Na₂SiS₃ (Cmc2₁) | r²SCAN | bulk modulus: 32 GPa
NaAlS2 (I-42d) | r²SCAN | bulk modulus: 39 GPa